compound, space group, case, theory, computed energy gap [eV]
BaSrMgMoO6, #216, -, HSE06, 3.44
IrSnSe4, #12, -0.8% (100) biaxial strain, HSE06+D3(BJ), 0.00
Li2PbF6 (lithium hexafluoroplumbate), #162, -, r2SCAN, 3.80
LuTlSSe, #187, -, HSE06, 1.54